Computed values

clean amorphous InGaZnO4 surface, C atom (bonded to 2 H and C, and to Zn of the surface) of intact adsorbed GaEt3, adsorbed at an areal density of 0.86/nm² by r²SCAN+rVV10 (remark: one small patch, and a learned potential made the glass; partly dissociated, with a bond stretched by over 18%; at best metastable, as a reacted form is lower) → minimum C–H bond length 1.09 Å, longest C–H bond 1.10 Å, d(C–C) 1.54 Å, C–Zn(surf) bond length 2.05 Å, vertical distance above the highest heavy atom of the adsorbate-free surface 0.9 Å
α-cristobalite SiO2(101) with 4.9 single silanols per nm², C atom (in C6H20InN3; bonded to 3 H and N; 1.2 Å above the adsorbate-free surface's top heavy atom) of reacted In(NMe2)3 (turned into C6H20InN3 (with H2 from the slab, on O)), coverage 0.61 per nm² by r²SCAN+rVV10 (remark: other products may be lower) → minimum C–H bond length 1.09 Å, longest C–H bond 1.10 Å, C-N bond distance 1.47 Å
H/4H-SiC(0001) (1 ML, atop Si), C atom (in C3H9Si; bonded to 3 H and Si; one of 3 alike) of the adsorbed product of the step Si-H* + SiMe3(NMe2) → Si-SiMe3* + HNMe2, adsorbed at an areal density of 1.02/nm² by r²SCAN+rVV10 (remark: the product may have lower forms) → minimum C–H bond length 1.09 Å, longest C–H bond 1.10 Å, C-Si bond distance 1.88 Å, vertical distance above the highest heavy atom of the adsorbate-free surface 3.4 Å
bare, unpassivated (110) RuAl, C atom (in C4H9S; bonded to 2 H and 2 C; one of 2 alike) of reacted BuSH (split into C4H9S (on Ru) and H (on Ru)), adsorbed at an areal density of 1.00/nm² by r²SCAN+rVV10 (remark: other products may be lower) → minimum C–H bond length 1.09 Å, longest C–H bond 1.10 Å, C-C bond length (min) 1.52 Å, maximum bond distance r_max(C–C) 1.53 Å, vertical distance above the highest heavy atom of the adsorbate-free surface 3.4 Å
bare Ir(111) slab, C atom (in C2H6N; bonded to 3 H and N; one of 2 alike) of the adsorbed product of the step SiMe3* → SiMe2* + Me* (earlier: SiMe3(NMe2) dissociates at its bond to NMe2), adsorbed at an areal density of 0.98/nm² by r²SCAN+rVV10 (remark: the product may have lower forms) → minimum C–H bond length 1.09 Å, longest C–H bond 1.10 Å, C-N bond distance 1.47 Å, vertical distance above the highest heavy atom of the adsorbate-free surface 2.7 Å
bare W(110) slab, C atom (bonded to 3 H and Si; one of 2 alike) of intact adsorbed SiMe2(NMe2)2, adsorbed at an areal density of 0.88/nm² by r²SCAN+rVV10 (remark: at best metastable, as a reacted form is lower) → minimum C–H bond length 1.09 Å, longest C–H bond 1.10 Å, C-Si bond distance 1.86 Å, vertical distance above the highest heavy atom of the adsorbate-free surface 3.3 Å
bare Rh(111) slab, C atom (in C2H5Zn; bonded to 3 H and C) of the adsorbed product of the step ZnEt2 → ZnEt* + Et*, adsorbed at an areal density of 1.01/nm² by r²SCAN+rVV10 (remark: the product may have lower forms) → minimum C–H bond length 1.09 Å, longest C–H bond 1.10 Å, d(C–C) 1.53 Å, vertical distance above the highest heavy atom of the adsorbate-free surface 4.0 Å
F-terminated amorphous Al2O3 (7.2 F nm⁻²), C atom (bonded to 3 H, and to Al of the surface) of intact adsorbed AlMe3, adsorbed at an areal density of 0.90/nm² by r²SCAN+rVV10 (remark: one small patch, and a learned potential made the glass; the surface is metastable, as it has a lower form; partly dissociated, with a bond stretched by over 18%; at best metastable, as a reacted form is lower; a bond of the surface opens) → minimum C–H bond length 1.09 Å, longest C–H bond 1.10 Å, C–Al(surf) bond length 2.01 Å, vertical distance above the highest heavy atom of the adsorbate-free surface 0.5 Å
Mo(110) with one threefold-site O atom per two top-layer Mo atoms (2×1 periodicity), C atom (bonded to 2 H, C and Zn) of intact adsorbed ZnEt2, adsorbed at an areal density of 0.89/nm² by r²SCAN+rVV10 (remark: at best metastable, as a reacted form is lower) → minimum C–H bond length 1.09 Å, longest C–H bond 1.10 Å, d(C–C) 1.52 Å, C-Zn bond distance 1.97 Å, vertical distance above the highest heavy atom of the adsorbate-free surface 2.4 Å
bare AlN(10-10), C atom (in CH3O; bonded to 3 H and O) of reacted MeOH (split into CH3O (on Al) and H (on N)), coverage 1.08 per nm² by r²SCAN+rVV10 (remark: other products may be lower) → minimum C–H bond length 1.09 Å, longest C–H bond 1.10 Å, C-O bond distance 1.40 Å, vertical distance above the highest heavy atom of the adsorbate-free surface 2.7 Å
amorphous HfO2 with a surface OH density of 6.7 nm⁻², C atom (bonded to 3 H and N; one of 3 alike) of intact adsorbed NMe3, adsorbed at an areal density of 0.84/nm² by r²SCAN+rVV10 (remark: one small patch, and a learned potential made the glass) → minimum C–H bond length 1.09 Å, longest C–H bond 1.10 Å, C-N bond distance 1.47 Å, vertical distance above the highest heavy atom of the adsorbate-free surface -1.2 Å
hydroxylated wurtzite ZnO(0001) (5.6 bridging OH/nm²), C atom (in C2H5O; bonded to 2 H, O and C) of reacted EtOH (split into C2H5O (on Zn) and H (on O)), adsorbed at an areal density of 0.92/nm² by r²SCAN+rVV10 (remark: the slab has an unscreened polarization field; other products may be lower) → minimum C–H bond length 1.10 Å, longest C–H bond 1.11 Å, C-O bond distance 1.40 Å, d(C–C) 1.52 Å, vertical distance above the highest heavy atom of the adsorbate-free surface 1.5 Å
(0001) surface of β-Si3N4 with NH2 and NH coverages of 6.0 and 6.0 nm⁻², C atom (in C7H14HfN3; bonded to 3 H and N; one of 2 alike) of the adsorbed product of the step N-Hf(C5H5)(NMe2)2* + N2H4 → N-Hf(C5H5)(NMe2)(NHNH2)* + HNMe2 (earlier: HfCp(NMe2)3 binds at N-H and loses NMe2 as HNMe2), adsorbed at an areal density of 0.67/nm² by r²SCAN+rVV10 (remark: the product may have lower forms) → minimum C–H bond length 1.09 Å, longest C–H bond 1.10 Å, C-N bond distance 1.45 Å, vertical distance above the highest heavy atom of the adsorbate-free surface 3.3 Å
Si(100)-(2×1), with one F on each dimer atom, C atom (in C5H13AlO; bonded to 3 H and Al; one of 2 alike) of reacted AlMe2(OiPr) (turned into C5H13AlFO (with F from the slab, on Si)), coverage 0.85 per nm² by r²SCAN+rVV10 (remark: other products may be lower) → minimum C–H bond length 1.09 Å, longest C–H bond 1.10 Å, C-Al bond distance 1.95 Å, vertical distance above the highest heavy atom of the adsorbate-free surface 1.4 Å
(100)-oriented Si0.5Ge0.5 with a bare surface (tilted dimers, p(2×2) superstructure), C atom (in C2H6Al; bonded to 3 H and Al) of reacted AlMe3 (split into C2H6Al (on Ge and Si) and CH3 (on Si)), adsorbed at an areal density of 0.82/nm² by r²SCAN+rVV10 (remark: one random arrangement of the alloy; other products may be lower) → minimum C–H bond length 1.09 Å, longest C–H bond 1.10 Å, C-Al bond distance 1.94 Å, vertical distance above the highest heavy atom of the adsorbate-free surface 1.6 Å
bare Ru(0001), C atom (in C14H17Ru; bonded to 2 H and 2 C; one of 2 alike) of the adsorbed product of the step Ru(EtCp)2 → C14H17Ru* + H* (Ru(EtCp)2 dissociates at a C-H bond of an ethyl's CH3), coverage 0.99 per nm² by r²SCAN+rVV10 (remark: the product may have lower forms) → minimum C–H bond length 1.09 Å, longest C–H bond 1.10 Å, C-C bond length (min) 1.50 Å, maximum bond distance r_max(C–C) 1.52 Å, vertical distance above the highest heavy atom of the adsorbate-free surface 5.6 Å
gaseous tetramethylethylenediamine (tmeda), C atom (bonded to 3 H and N; one of 4 alike), free molecule by r²SCAN+rVV10 → minimum C–H bond length 1.09 Å, longest C–H bond 1.11 Å, C-N bond distance 1.45 Å
bare, unpassivated (110) NiAl, C atom (bonded to 3 H and O; one of 4 alike) of intact adsorbed Ti(OMe)4, adsorbed at an areal density of 1.08/nm² by r²SCAN+rVV10 → minimum C–H bond length 1.09 Å, longest C–H bond 1.10 Å, C-O bond distance 1.42 Å, vertical distance above the highest heavy atom of the adsorbate-free surface 3.1 Å
hydroxylated (-111) surface of monoclinic ZrO2 with 4.5 bridging OH groups per nm², C atom (in C9H24HfN3; bonded to 3 H and N; one of 3 alike) of the adsorbed product of the step O-H* + Hf(NEtMe)4 → O-Hf(NEtMe)3* + HNEtMe, adsorbed at an areal density of 0.75/nm² by r²SCAN+rVV10 (remark: the product may have lower forms) → minimum C–H bond length 1.09 Å, longest C–H bond 1.10 Å, C-N bond distance 1.45 Å, vertical distance above the highest heavy atom of the adsorbate-free surface 4.3 Å
bare C54-TiSi2(001), C atom (bonded to 3 H and C; 2.5 Å above the adsorbate-free surface's top heavy atom) of intact adsorbed acetone, coverage 0.64 per nm² by r²SCAN+rVV10 (remark: the thin slab distorts; the surface is metastable, as it has a lower form) → minimum C–H bond length 1.09 Å, longest C–H bond 1.11 Å, d(C–C) 1.52 Å